crystal; system; functional; remark; log10(kf/s⁻¹) at 200 °C; log10(kf/s⁻¹) at 300 °C; log10(kf/s⁻¹) at 400 °C
reaction NbCp(CO)4* → Nb(cyclo[CCHCHCHCH])(CO)4* + H* on Si-terminated NbSi2(10-12) precovered with 15.6 Nb per nm²; cell cross-section 2.05 nm^2; harmonic transition-state theory on RPBE//rev-vdW-DF2; "the surface itself rearranges; it may split as it lands; the barrier may be too high, as the path starts above the reactants' lowest state; may be too fast, as any rise to the separated fragments isn't counted"; -9.9; -5.8; -2.9